First-principles data

formula, symmetry, case, method, result
ω-titanium, -, [0001] axis strained uniaxially by +1.5%, r²SCAN, lowest zone-center optical phonon frequency (negative if imaginary) 145.5 cm^-1
cubic PdAl, P213, -, HSE12s+SOC, theoretical electronic band gap 0.00 eV